Computed values

HSE06 hybrid DFT gives CdHgS2 [R3m] (at 6 GPa) a volume of 23.7 Å3/atom. rMS-RPBEl gives SnCuPtZr [F-43m] (remark: doubtful: it includes the strain energy of another functional's geometry) a formation energy per atom of -0.61 eV per atom.